Simulation summary

Q: What does r²SCAN on HSE06 geometries give for a nearest-neighbor Zr_{Hf}–In_{Hf} pair in monoclinic hafnium oxide (space group P2₁/c) (charge 0, spin 1/2, about C1 symmetry, nucleus: O with 3 Hf at 2.09 to 2.15 Å and 1 O at 2.33 Å, 2.33 Å from the atom with the most spin)?
A: The quadrupole coupling eQVzz/h of ¹⁷O is -4.70 MHz and the net spin on the atom (in its Voronoi cell) is 0.306 electrons.